First-principles data

GGA-PBEsol run on Al2CS in R3m finished: effective mass of electrons = 0.32 m₀
rVV10 run on GeBiSbTe₄ in R3m, two-dimensional structure, 1L (remark: doubtful: the gap is so narrow that the bands may be inverted) finished: effective mass of electrons = 0.09 m₀
optB88-vdW run on Sb₂S₃ in R3̄m, two-dimensional structure, 2-layer finished: effective mass of electrons = 0.15 m₀
BLYP run on Al₆AsPN₄ in Cm finished: effective mass of electrons = 0.38 m₀
revTPSS run on Janus SnSSe, two-dimensional structure, 4-layer finished: effective mass of electrons = 0.35 m₀
GGA-PBE run on SnGeSi₄O₁₂ in C2 finished: effective mass of electrons = 0.63 m₀
GGA-PBE run on PbMgSeTe in R3m finished: effective mass of electrons = 0.23 m₀
r²SCAN run on Ge2SnN4 in R3m finished: effective mass of electrons = 0.13 m₀
vdW-DF-cx run on Al₂Cl₃F₃ in Fmmm finished: effective mass of electrons = 0.36 m₀
rev-vdW-DF2 run on MgGeSi₂O₆ in R3, two-dimensional structure, 1L finished: effective mass of electrons = 1.12 m₀
PBE+D3 run on ordered In₀.₅Ga₀.₅S₀.₂₅Se₀.₇₅ in Cm finished: effective mass of electrons = 0.09 m₀
mBJ run on ordered Pb₂Hf₀.₅Zr₀.₅SnO₆ in Amm2 finished: effective mass of electrons = 0.47 m₀
GGA-PBEsol run on BiSbScFeO₆ in R3 (remark: doubtful) finished: effective mass of electrons = 3.20 m₀
GGA-PBE run on ordered In₀.₆Al₀.₂Ga₀.₂P₀.₆As₀.₄ in Cm finished: effective mass of electrons = 0.05 m₀
optB88-vdW run on In3Ga2AlP6 in Pm finished: effective mass of electrons = 0.09 m₀
rev-vdW-DF2 run on BN in Fmm2, sheet, 1 layer finished: effective mass of electrons = 0.96 m₀